DFT results

Formula  Symmetry  Case  Functional  Remark  Result
antiperovskite Sc3InN  -  Pb substitutional on In (PbIn), 25% Pb-doped  GGA-PBE  -  DOS within ~0.4 eV of E_F 0.514 states/eV per atom
rhombohedral Ba3Au2 intermetallic  R-3  neutral C interstitial (C_i), 30-atom supercell  GGA-PBEsol  -  DOS within ~0.4 eV of E_F 0.793 states/eV per atom
cubic Li3Pb intermetallic  Fm-3m  Ag substitutional on Pb (AgPb), 1-in-8 replacement  GGA-PBEsol  -  DOS within ~0.4 eV of E_F 0.299 states/eV per atom
hexagonal ZrCl3 (zirconium chloride)  P63/mcm  Ti substitutional on Zr (TiZr), 1-in-6 replacement  GGA-PBE  -  DOS within ~0.4 eV of E_F 0.257 states/eV per atom; spin polarisation in the vicinity of the Fermi level 39.70 %; net magnetic moment of the simulation cell (spin only) 0.682 μB; largest local magnetic moment (spin contribution) 0.732 μB
monoclinic SnSiGe8C2  Cm  -  r²SCAN  -  DOS within ~0.4 eV of E_F 0.070 states/eV per atom
orthorhombic ZrAs2 (zirconium arsenide)  Pnma  -  r²SCAN  -  DOS within ~0.4 eV of E_F 0.161 states/eV per atom
SrCuP  P63/mmc  Cd substituting for Cu, 12.5% Cd  r²SCAN  doubtful  DOS within ~0.4 eV of E_F 0.201 states/eV per atom
TaWS4  P-3m1  -  r²SCAN+D3(BJ)  -  DOS within ~0.4 eV of E_F 0.315 states/eV per atom
WMoGe2Si2  Amm2  -  r²SCAN+SOC  -  DOS within ~0.4 eV of E_F 0.148 states/eV per atom
KLiAg6Se4  Cm  -  PBE+D3  -  DOS within ~0.4 eV of E_F 0.063 states/eV per atom
simple cubic Ge  Pm-3m  Si substituting for Ge, 1 in 32  LAK  -  DOS within ~0.4 eV of E_F 0.428 states/eV per atom
cubic Se  Pm-3m  -  rev-vdW-DF2  -  DOS within ~0.4 eV of E_F 0.540 states/eV per atom
monoclinic HfTaPd2Si4 (hafnium tantalum palladium silicide)  Pm  biaxially strained by -1% in the ordered crystal's own (100) plane  PBEsol+SOC  -  DOS within ~0.4 eV of E_F 0.387 states/eV per atom
trigonal TaWMo intermetallic  P3m1  neutral Mo vacancy (VMo), 27-atom supercell  GGA-PBE  -  DOS within ~0.4 eV of E_F 0.645 states/eV per atom
RuNi6Al7  P4/mmm  -  LDA (VWN)  -  DOS within ~0.4 eV of E_F 0.443 states/eV per atom
rhombohedral ordered Sn0.1Ge0.9  R3m  neutral Ge vacancy (VGe) (site 7 of 9), 30-atom supercell  GFN1-xTB (tight binding)  -  DOS within ~0.4 eV of E_F 0.304 states/eV per atom